## LaTiVO$_6$ (No. 143)
r2SCAN results
energy of formation: -3.21 eV per atom

## Sr$_2$Ir$_3$CuGe$_4$ (No. 115)
r2SCAN results
energy of formation: -0.55 eV per atom

## Ga (No. 12)
r2SCAN results
energy of formation: 0.09 eV per atom

## LaInF6 (Fm-3m)
r2SCAN results
energy of formation: -3.56 eV per atom

## CaTaWO$_6$ (No. 102)
r2SCAN+U results
energy of formation: -2.87 eV per atom

## rubidium barium mercury chloride Rb₂BaHgCl₆ (#14)
r2SCAN+rVV10 results
energy of formation: -2.04 eV per atom

## CuIn$_2$F$_8$ (No. 12)
r2SCAN+U results
energy of formation: -2.54 eV per atom

## SrLaAgSe$_3$ (No. 63)
r2SCAN+rVV10 results
energy of formation: -1.80 eV per atom

## Hf$_4$InAsN$_2$ (No. 187)
r2SCAN results
energy of formation: -1.26 eV per atom

## Ba$_4$Pd$_2$Ag (No. 8)
r2SCAN results
energy of formation: -0.41 eV per atom

## Tl$_2$CrCl$_5$ (No. 123)
r2SCAN+U+rVV10 results
energy of formation: -1.27 eV per atom

## Sr$_2$BiF$_8$ (No. 71)
r2SCAN results
energy of formation: -3.28 eV per atom

## Co$_2$NiSi (No. 119)
r2SCAN results
energy of formation: -0.24 eV per atom

## Ba2RhIn (Cm)
r2SCAN+rVV10 results
energy of formation: -0.38 eV per atom

## La$_3$PuO$_6$ (No. 148)
r2SCAN+U results
energy of formation: -3.69 eV per atom

## Sc$_2$Ni$_3$IrSi$_4$ (No. 115)
r2SCAN results
energy of formation: -0.88 eV per atom

## hcp Fe (P63/mmc)
r2SCAN results
energy of formation: 0.17 eV per atom

## AmZn$_3$P$_3$ (No. 63)
r2SCAN results
energy of formation: -0.64 eV per atom

## C10H16N6S (P-1)
r2SCAN+rVV10 results
energy of formation: -0.03 eV per atom

## C$_{10}$H$_{13}$BrO$_2$ (No. 4)
r2SCAN+rVV10 results
energy of formation: -0.19 eV per atom

## Ba$_2$LaPuO$_6$ (No. 14)
r2SCAN+U results
energy of formation: -3.34 eV per atom

## Cs$_2$ScW$_3$O$_{12}$ (No. 166)
r2SCAN results
energy of formation: -2.45 eV per atom

## La$_5$Ru$_2$Bi (No. 140)
r2SCAN results
energy of formation: -0.54 eV per atom

## rubidium rhenium sulfide Rb₂ReS₄ (#62)
r2SCAN+rVV10 results
energy of formation: -0.95 eV per atom

## HfRuRhIn (No. 216)
r2SCAN results
energy of formation: -0.74 eV per atom

## CsCaCuH4 (P21/m)
r2SCAN results
energy of formation: -0.42 eV per atom

## Y$_5$ZnSi$_2$ (No. 140)
r2SCAN results
energy of formation: -0.58 eV per atom

## Er$_3$Pd$_{20}$P$_6$ (No. 225)
r2SCAN results
energy of formation: -0.78 eV per atom

## CsHf$_2$(AsO$_4$)$_3$ (No. 167)
r2SCAN results
energy of formation: -2.32 eV per atom

## Mg$_3$Ag$_4$Ga$_2$ (No. 12)
r2SCAN results
energy of formation: -0.13 eV per atom

## MgPt$_6$Zn$_5$ (No. 71)
r2SCAN results
energy of formation: -0.68 eV per atom

## Li$_3$RhO$_3$ (No. 148)
r2SCAN results
energy of formation: -1.63 eV per atom